First-principles data

At the harmonic transition-state theory on optB88-vdW//rev-vdW-DF2 level, the dissociation of adsorbed HCOOH into adsorbed CHOH and O on Mo(110) with 2.3 preadsorbed Cp ligands per nm² (A = 1.75 nm²) (remark: the same calculation in rev-vdW-DF2 missed its lab check on clean surfaces' barriers; the barrier may be too high, as the path starts above the reactants' lowest state) shows a log10 of the forward rate constant in s⁻¹ (200 °C) of 8.6, a log10 of the forward rate constant in s⁻¹ (300 °C) of 9.4, a log10 of the forward rate constant in s⁻¹ (400 °C) of 9.9 and a log10 of the backward rate constant in s⁻¹ (300 °C, per site at unit coverages) of -2.4.

At the harmonic transition-state theory on optB88-vdW//rev-vdW-DF2 level, the reaction Ru(dmpd)2* → Ru(CH3C(CH)CHC(CH2)CH3)(dmpd)* + H* on Ru(0001) precovered with 3.8 NH per nm² (1.59 nm² cell, dmpd: 2,4-dimethylpentadienyl) (remark: the same calculation in rev-vdW-DF2 missed its lab check on clean surfaces' barriers; the barrier may be too low, as DFT didn't follow the whole path; may be too fast, as any rise to the separated fragments isn't counted) shows a log10 of the forward rate constant in s⁻¹ (200 °C) of 10.6, a log10 of the forward rate constant in s⁻¹ (300 °C) of 11.0 and a log10 of the forward rate constant in s⁻¹ (400 °C) of 11.3.